Computed values

Q: What does TASK give for V_N near the interfaces of Si3N4 on polar-terminated Al0.25Ga0.75N (0.8 Å into the Al0.25Ga0.75N from interface 2 (N-face (000-1) Al0.25Ga0.75N against Si3N4), site bonded to 3 Ga + 1 Si) (remark: one site in one model; a metastable level in HSE06; the same calculation in HSE06 missed its lab check)?
A: The ε(+3/+2) − E_VBM, Al0.25Ga0.75N is 0.56 eV.

Q: What does TASK give for V_O near the Al2O3/Al0.25Ga0.75N(0001) interface (N-face (000-1) Al0.25Ga0.75N/a-Al2O3 interface 2, site 1.7 Å into the Al2O3, bonded to 3 Al) (remark: one site in one model; a metastable level in HSE06; the defect moves or rebonds away from this site; the same calculation in HSE06 missed its lab check)?
A: The ε(+1/0) − E_VBM, Al0.25Ga0.75N is 1.29 eV.